First-principles data

A two-dimensional structure of GeInSbTe4 (lattice fixed to that of GeBiSbTe4) was studied in GGA-PBE (remark: doubtful), where its ionization potential equals 5.3 eV.
Within WC, a two-dimensional structure of MoSe2 is found to have an ionization potential of 5.3 eV.
A sheet of Hf2Zr3S10 was studied in r²SCAN, where its ionization potential equals 6.8 eV.
A two-dimensional structure of GeSnS2Se2 (uniaxial Δa/a_0 = -2.4%, with a the shortest lattice vector) was studied in HSEsol, where its ionization potential equals 6.3 eV.
A sheet of NbWReS6 (+1% uniaxial strain in its plane, at right angles to a shortest lattice vector) was studied in LDA, where its ionization potential equals 6.0 eV.
A two-dimensional structure of WS2 (+2% equibiaxial in-plane strain) was studied in WC, where its ionization potential equals 5.7 eV.
Within GGA-PBE, a two-dimensional structure of WMo3S8 (uniaxial Δa/a_0 = +3%, with a the shortest lattice vector) is found to have an ionization potential of 5.8 eV.
A two-dimensional structure of VReS4 (lattice fixed to that of MoReS4) was studied in GGA-PBE, where its ionization potential equals 5.6 eV.
Within GGA-PBEsol, a two-dimensional structure of SnGeO2 (uniaxial Δa/a_0 = +1.2%, with a the shortest lattice vector) is found to have an ionization potential of 5.5 eV.
A sheet of MoSSe was studied in LAK (remark: doubtful), where its ionization potential equals 6.2 eV.
A two-dimensional structure of Ga4SeS5 (lattice fixed to that of Sc4SeS5) was studied in GGA-PBE (remark: doubtful), where its ionization potential equals 6.0 eV.
A two-dimensional structure of Ga2TeSe (+1% equibiaxial in-plane strain) was studied in GGA-PBEsol (remark: doubtful), where its ionization potential equals 5.5 eV.